Simulation summary

RPBE run on tungsten diffusing along a symmetric Σ3 (111)[1-10] tilt grain boundary in BCC molybdenum (remark: the same calculation in r2SCAN missed its lab check) finished: vacancy-mediated migration barrier of substitutional W on Mo sites along [1-10], as an W–vacancy pair = 1.23 eV, vacancy-mediated migration barrier of substitutional W on Mo sites along [11-2], as an W–vacancy pair = 1.23 eV, migration energy of the W interstitial or interstitialcy along [1-10] = 1.36 eV, migration energy of the W interstitial or interstitialcy along [11-2] = 1.37 eV